Calculated properties

We ran HSE06 hybrid DFT on orthorhombic CdMg2Se3 [Immm] and found that its calculated electronic band gap is 1.52 eV. We ran GGA-PBEsol on orthorhombic Fe6Al3V2Si [Cmmm] and found that its Hill shear modulus is 140.5 GPa, its E_Hill is 351.0 GPa, its largest normal-mode wavenumber at the simulation cell's Brillouin-zone center is 416.7 cm^-1, its energy of mixing ΔE_mix (reference states: Fe2AlSi and Fe2AlV, both in space group P4/mmm) is -43.03 meV per atom, its Poisson's ratio (Voigt–Reuss–Hill average) is 0.249 and its isotropic aggregate V_P is 7.849 km s⁻¹. When trigonal HfSSe [P3m1] is calculated with HSE06+D3(BJ), the calculated electronic band gap is 1.42 eV. We ran HSE12 on rhombohedral HfSi3CGe3 [R3m] and found that its mean atomic volume is 19.7 Å3/atom. When monoclinic HgSc2Se2Te2 [C2] is calculated with SevenNet-0 (machine-learned potential), the mean atomic volume is 34.1 Å3/atom. When SnGe [P3m1] is calculated with r2SCAN meta-GGA, the lowest optical phonon frequency at Γ (imaginary shown as negative) is 37.88 cm^-1. When tetragonal Tl2Se5 [I4/m] is calculated with DFT-LDA, the mean atomic volume is 26.4 Å3/atom. We ran SevenNet-0 (machine-learned potential) on orthorhombic Zr3Mo [Immm] (remark: doubtful: it relaxed to a cell whose proportions differ from the given one's by over 8%) and found that its mean atomic volume is 21.0 Å3/atom. When tetragonal NbV3Ni4 [I4mm] is calculated with r2SCAN meta-GGA, the mean atomic volume is 12.5 Å3/atom. When monoclinic LaSc2F3At6 [Cm] is calculated with BEEF-vdW, the ΔE_f is -2.15 eV per atom. We ran GGA-PBEsol on tetragonal RbGaTe2 [I4/mcm] and found that its lowest optical phonon frequency at Γ (imaginary shown as negative) is 48.92 cm^-1. We ran HSEsol on tetragonal CsLiMnTe2 [I-4m2] (-1.6% isotropic strain within the (001) plane) (remark: not the ground state) and found that its lowest optical phonon frequency at Γ (imaginary shown as negative) is 53.07 cm^-1. When monoclinic K3La3S3TeSe2 [Cm] is calculated with GGA-PBEsol, the ΔE_f is -1.79 eV per atom. We ran HSE06 hybrid DFT on orthorhombic BaZnAgSnGe [Imm2] and found that its lowest optical phonon frequency at Γ (imaginary shown as negative) is 35.24 cm^-1. We ran r2SCAN meta-GGA on chalcopyrite BeSiN2 (remark: without LO-TO splitting) and found that its highest optical phonon frequency at Γ is 903 cm^-1. We ran GGA-PBEsol on tetragonal SnPbTi2O6 [P4mm] and found that its mean atomic volume is 13.0 Å3/atom. We ran r2SCAN meta-GGA on CaCu [Cmcm] (on the lattice of SrCu) (remark: without LO-TO splitting) and found that its highest optical phonon frequency at Γ is 179 cm^-1. We ran GGA-PBEsol on cubic Sr2TiAlO6 [Fm-3m] (with the lattice vectors of Sr2ZrAlO6) and found that its total EPC strength λ is 0.200 and its electron mean free path λ (300 K) is 4.900 nm. We ran evGW0@r2SCAN on orthorhombic LaYO3 [Imma] and found that its calculated electronic band gap is 5.87 eV. When monoclinic Sr4GeTeI2 [P2/m] (uniaxially strained by +1.5% along [100]) is calculated with PET-OMAD-S (machine-learned potential), the strain energy E_s is 0.885 meV per atom and the σ_uniaxial (tensile > 0) is 0.507 GPa. When monoclinic BaMgC2N4 [P2/m] is calculated with GGA-PBEsol, the mean atomic volume is 14.7 Å3/atom. When hexagonal Hf3W3Ge2Si [P-62m] is calculated with GGA-PBEsol, the B_0 is 200 GPa. When tetragonal Mg6InSn [P4/mmm] is calculated with optB88-vdW, the density of electronic states g(E) within roughly 0.2 eV on either side of the Fermi level is 0.435 states/eV per atom. When cubic Ti3Sn [Pm-3m] (+1.6% (001) biaxial strain, out-of-plane dimension fixed) is calculated with r2SCAN+SOC, the density of electronic states g(E) within roughly 0.2 eV on either side of the Fermi level is 1.292 states/eV per atom, the average electron speed at the Fermi level is 2.053 10⁵ m/s, the strain energy E_s is 6.950 meV per atom and the mean in-plane normal stress in the tension-positive convention is 3.791 GPa. When NbNiCu2 [P4mm] (on the lattice of MoNiCu2) is calculated with DFT-LDA, the density of electronic states g(E) within roughly 0.2 eV on either side of the Fermi level is 0.605 states/eV per atom and the average electron speed at the Fermi level is 4.430 10⁵ m/s. When Ti2Ge [I4/mcm] is calculated with vdW-DF2, the mean atomic volume is 17.2 Å3/atom. When monoclinic AgZnScSe3 [Cm] is calculated with GGA-PBEsol, the B_0 is 58 GPa. When TaRhNiCu [I-4m2] is calculated with GGA-PBEsol, the mean atomic volume is 13.1 Å3/atom. We ran TM on trigonal PbCd2SSe2 [P-3m1] and found that its mean atomic volume is 23.6 Å3/atom. We ran TPSS on monoclinic Mg8SeSTe6 [Pm] and found that its electron effective mass is 0.20 m_0. We ran HSE06 hybrid DFT on tetragonal InPtPd2 [P4/mmm] and found that its density of electronic states g(E) within roughly 0.2 eV on either side of the Fermi level is 0.522 states/eV per atom and its average electron speed at the Fermi level is 4.998 10⁵ m/s. We ran r2SCAN meta-GGA on rhombohedral CsRb2BiF6 [R3] (+1% isotropic strain within the (0001) plane) and found that its a is 7.017 Å, its lattice parameter c is 16.48 Å, its crystallographic density D_x is 4.444 g/cm³, its mean nearest-neighbour (NN) spacing is 2.438 Å, its minimum first-shell coordination distance d_min of F is 2.202 Å and its maximum distance from F to its first-shell neighbors is 2.342 Å.